Calculated properties

Q: What does r²SCAN give for NaEuO2 in R-3m?
A: The density is 5.93 g/cc, the decomposition energy (negative if stable) is -74 meV atom⁻¹ and the atomization energy per atom is 4.80 eV atom⁻¹.